Calculated properties

According to LDA, Ag2RbCsS6 in C2 (remark: doubtful: it includes the strain energy of another functional's geometry) has an energy of mixing ΔE_mix (reference states: CsAgS3 and RbAgS3, both in space group C2/c) of 3.467 meV atom⁻¹.